O3* → O2* + O* on Ir(211) precovered with 1.8 CH2CHCH2/nm², 1.09 nm² cell by r2SCAN+rVV10//rev-vdW-DF2 (remark: the same calculation in rev-vdW-DF2 missed its lab check on clean surfaces' barriers; a stray imaginary mode, so a lower structure may lie near; an adsorbed state may be short-lived; it may split as it lands; no saddle, as the path falls straight to the products) → energy of the proposed path's top above the adsorbed reactant 0.00 eV
reaction NiCp(NO)* → Ni(NO)* + (Cp)* on Ni/Si-terminated NiSi(010) (axes b < a < c) by r2SCAN+rVV10//rev-vdW-DF2 (remark: the same calculation in rev-vdW-DF2 missed its lab check; no saddle, and the path may rise further) → energy of the proposed path's top above the adsorbed reactant 0.97 eV, energy of the proposed path's top relative to the gas-phase reactant -2.35 eV
reaction Al(CH3CH(CH2)CH3)(EtCp)* → Al(CH3CH(CH2)CH3)* + (EtCp)* on Al-terminated Ni2Al3(10-11) by RPBE//rev-vdW-DF2 (remark: an adsorbate's ring lies on the surface, and has nearly left its metal; no saddle, as the path falls straight to the products) → energy of the proposed path's top above the adsorbed reactant 0.03 eV
the reaction Al(CH3)3* → Al(CH3)2* + CH3* on Mo(110) precovered with 4.5 N(CH3)2 per nm², 1.12 nm² cell by RPBE//rev-vdW-DF2 (remark: the layer rearranges into a higher form than its reference, and a lower one may exist; the barrier may be far too high, as the top wasn't joined to the reactant; no saddle, as the path falls straight to the products; the reactant is unbound in this method, so this means little) → energy of the proposed path's top above the adsorbed reactant 3.03 eV